When the point defect Rh_Bi in rhombohedral bismuth telluride (space group R-3m, #166) is calculated with HSE06, the shortest Rh–Te bond length, q = 0 is 2.67 angstrom and the distance of the Rh atom from the lattice site, charge 0 is 0.36 angstrom.